Simulation summary

[HISS] a Si dangling bond (backed by three Si) with added Br near the interface of SiO2 on Si0.75Ge0.25(001) strained to Si, 0.8 Å into the Si0.75Ge0.25 from interface 2 (remark: one site in one model; shallow levels aren't counted; a lower structure may be missing): charge state with the lowest formation energy at every Fermi level in the Si₀.₇₅Ge₀.₂₅ gap = 0.00 e
[harmonic transition-state theory on RPBE//rev-vdW-DF2] SiCl₂OH(ads) → SiCl₂(ads) + OH(ads) on Mo₅Si₃(110) with Si termination: log10 k_fwd (s⁻¹) at 200 °C = 8.6, log10 k_fwd (s⁻¹) at 300 °C = 9.4, log10 k_fwd (s⁻¹) at 400 °C = 10.0, log10 of the reverse rate constant in s⁻¹ at 300 °C, per site at unit coverages = 9.2
[r2SCAN+rVV10] non-crystalline InGaZnO₄, reaction Zn-O + H2 → Zn-H + H-O of one molecule with one Zn-O bond, at one 1.97 Å bond picked for a low transition state, with the attacked Zn bonded to 4 O, and the leaving O to 2 Zn and 2 In at angles of 84°, 113° and 166° to the bond, in the product (remark: a learned potential made the glass; other bonds change too; reducing the cations instead may be far more favourable): Bader atomic charge Q of the attacked zinc centre = 1.19 e, QTAIM charge of the leaving O atom = -1.31 e, Bader effective charge of the attacking H atom from the molecule = -0.32 e, net Bader charge on the transferring H = 0.63 e
[RPBE//rev-vdW-DF2] I/MoSi₂(112) (tetragonal, Si termination, Cl precoverage 8.1 nm⁻²), supercell area of 1.24 nm² (remark: the same calculation in rev-vdW-DF2 missed its lab check on clean surfaces; the surface itself rearranges; the layer rearranges into a higher form than its reference, and a lower one may exist; the layer has a lower arrangement that the search missed; may include a further rebuilding of the surface): adsorption energy (negative values indicate binding) = -0.51 eV, E_ads − E_ads(clean surface), positive if weaker = 1.82 eV